* dissociation of adsorbed Si₂ into 2 Si adatoms on the Al-terminated Al₃Ta(110) surface: harmonic transition-state theory on rev-vdW-DF2 (remark: this method missed its lab check on barriers) log10 of the forward rate constant in s⁻¹ (200 °C) 5.4, log10 of the forward rate constant in s⁻¹ (300 °C) 6.7, log10 of the forward rate constant in s⁻¹ (400 °C) 7.6, log10 of the backward rate constant in s⁻¹ (300 °C, per site at unit coverages) 12.2